{"compound": "clean diamond C(100)(2×1), symmetric-dimer reconstruction", "system": "C atom (in CH3; bonded to 3 H, and to C of the surface) of reacted SiMe3(NMe2) (split into C4H12NSi (on C) and CH3 (on C)), adsorption density 0.99 nm⁻²", "method": "r²SCAN ΔSCF on r²SCAN+rVV10 geometries", "remark": "not checked against measurements; other products may be lower", "C 1s binding energy shift vs. C bound to 3 H and Si in gas-phase DMATMS [eV]": 0.17, "initial-state C 1s CLS (ref.: C bonded to 3 H and Si in gas-phase DMATMS) [eV]": 1.70, "final-state term of ΔEB(C 1s) relative to C bonded to 3 H and Si in gaseous (CH3)3SiN(CH3)2 [eV]": -1.53}
{"compound": "As at the [1-10] Σ19 (116) symmetric tilt grain boundary in bcc Mo", "system": "solute swapped for a Mo atom 0.8 Å from the plane of the boundary, one per 0.61 nm² of boundary area", "method": "r2SCAN", "remark": "this method missed its lab check", "dopant or impurity segregation energy, bulk Mo substitutional site as zero (negative if trapped) [eV]": -0.95}